Computed values

formula & space group & functional & atomisation energy per atom within the random phase approximation (RPA) [eV/atom] & formation energy in the random phase approximation [eV/atom] \\
\hline
Au2Bi3 & P63/mmc & the RPA on formation and cohesion (on r²SCAN's orbitals) & 2.80 & 0.02 \\